Simulation summary

When Ge on In's site in zinc-blende InAs (F-43m) (charge +1, no free-carrier scattering, 1e20 defects/cm³) is calculated with HSE06 (partly with r²SCAN force constants) + T-matrix and Boltzmann transport (remark: the same calculation in r2SCAN missed its lab check on dopants that give free carriers; the defect's scattering is probably a little low), the lattice thermal conductivity at 200 K is 32.5 W/(m K), the lattice thermal conductivity at 400 K is 16.0 W/(m K) and the lattice thermal conductivity at 600 K is 10.2 W/(m K). We ran scalar-relativistic LDA on a two-atom system of uncharged Al and Ni in free space (lowest-energy electronic solution found, vs. two non-interacting atoms) (remark: not checked against measurements) and found that its interaction energy (1.1 Å apart) is 28.77 eV, its interaction energy (1.2 Å apart) is 16.67 eV, its interaction energy (1.3 Å apart) is 9.212 eV, its interaction energy (1.4 Å apart) is 4.444 eV, its interaction energy (1.5 Å apart) is 1.332 eV and its interaction energy (1.6 Å apart) is -0.703 eV. We ran ωB97M-V//ωB97X-D3(BJ) on dissociative electron ionisation of an isolated MoCl₅(OH) molecule into MoCl₄(OH)⁺, atomic chlorine and 2 outgoing electrons (remark: not checked against measurements) and found that its thermochemical threshold energy at 0 K is 10.21 eV. We ran ωB97X-D3(BJ) on the gas-phase abstraction reaction of H atoms with ScBr₃ to give ScBr₂ and HBr and found that its reaction entropy at 298 K and 1 bar is 34.9 J/(mol K) and its zero-point contribution to the reaction enthalpy is 12.8 kJ/mol. We ran ωB97M-V without VV10//ωB97X-D3(BJ) on gaseous TaClBr4 (name: tetrabromochlorotantalum) (remark: not checked against measurements) and found that its mean static electronic polarizability is 21.9 Å³. We ran r²SCAN+rVV10 on the reaction SiHCl* → Si* + HCl(g) (elimination from an adsorbed fragment; the group's Cl leaves with one of its own H atoms) bridging neighbouring atoms of two dimers in one row (Si and Si) on otherwise H-covered Si(001)-2×1 (2.36 nm² cell) (remark: the reference surface relaxed to a lower form) and found that its zero-point correction to the activation barrier is -0.11 eV and its zero-point correction to the reaction energy (to the separated products) is -0.08 eV. When an O atom (bonded to 1 In, 1 Ga and 1 Zn; 3.88 Å from the defect) at interstitial H (charge -1; as H on metal; nearest metals Zn at 1.7 Å, In at 1.9 Å, Zn at 3.2 Å, Ga at 3.3 Å and Ga at 3.3 Å) in amorphous In-Ga-Zn oxide (In:Ga:Zn = 1:1:2) is calculated with r2SCAN meta-GGA (remark: not checked against measurements; a learned potential made the glass; usually not the lowest form at this charge; without the cell's charged background, about 0.2 eV higher per unit of positive charge; with the core hole its sign may differ), the initial-state O 1s binding-energy shift (relative to its element's mean in the defect-free film) is -0.06 eV and the initial-state O 1s binding-energy shift (relative to the same atom without the defect) is 0.01 eV. We ran r2SCAN meta-GGA on a Ga vacancy with added H near the interface of amorphous Al2O3 on amorphous InGaZnO4 (2.2 Å into the amorphous InGaZnO4 from interface 1) (remark: one site in one model; includes a wider rearrangement of the stack; the passivant doesn't stay bonded at the defect; an unsure charge correction; not checked against measurements) and found that its binding energy (positive if bound) relative to a free H atom (Fermi level at the VBM of amorphous InGaZnO4) is 5.01 eV.